DFT results

otherwise clean Si(001)-2×1, with its top three layers of Ge, reaction H* + H* → H2(g) (recombinative desorption) at the two atoms of one dimer (Ge-H and Ge-H), 2.36 nm² cell / transition-state theory on rev-vdW-DF2//r²SCAN+rVV10 (remark: r2SCAN+rVV10 missed its lab check on barriers; a higher saddle may lie on the way; other bonds change too; the surface rearranged as it relaxed) / decadic logarithm of the kinetic constant for passing over the barrier, k in s⁻¹, at 400 °C 1.5 / decadic logarithm of the kinetic constant for passing over the barrier, k in s⁻¹, at 600 °C 4.3 / decadic logarithm of the kinetic constant for passing over the barrier, k in s⁻¹, at 800 °C 6.1 / decadic logarithm of the kinetic constant for passing over the barrier, k in s⁻¹, at 1000 °C 7.3
Si(111) capped by a monolayer of H, one on each topmost Si, etch step (*Si)GeH2Cl + HF(g) + H2O(g) → *SiH + GeH2ClF(g) + H2O(g) (HF breaking the last Ge-Si back bond, with H2O as the proton's relay), 1.15 nm² cell / transition-state theory on ωB97M-V//r²SCAN+rVV10 (remark: r2SCAN+rVV10 missed its lab check on barriers) / log10 of the first-order rate constant in s⁻¹ for reaction of the adsorbed reactant at 25 °C -22.4 / log10 of the first-order rate constant in s⁻¹ for reaction of the adsorbed reactant at 250 °C -8.1 / log10 of the first-order rate constant in s⁻¹ for reaction of the adsorbed reactant at 600 °C -0.6
a-SiO2 (4.1 OH/nm²), reaction O-H* + InMe3 → O-InMe2* + CH4 (first ligand exchange), 1.45 nm² cell / transition-state theory on HSE06-D3(BJ)//r²SCAN+rVV10 (remark: r2SCAN+rVV10 missed its lab check on barriers; one patch of a glass that a learned potential made) / log10 of the first-order rate constant in s⁻¹ for barrier crossing from the adsorbed state at 100 °C 11.2 / log10 of the first-order rate constant in s⁻¹ for barrier crossing from the adsorbed state at 200 °C 11.5 / log10 of the first-order rate constant in s⁻¹ for barrier crossing from the adsorbed state at 300 °C 11.7 / log10 of the first-order rate constant in s⁻¹ for barrier crossing from the adsorbed state at 400 °C 11.8